ThNi<sub>2</sub>H<sub>2</sub> (space group P6/mmm, No. 191) | phonons alone in r2SCAN, at 300 K | r2SCAN electron mean free path at 300 K: 6.3 nm
NbBeB (space group P63/mmc) | phonons alone in r2SCAN, at 300 K | r2SCAN electron mean free path at 300 K: 32.9 nm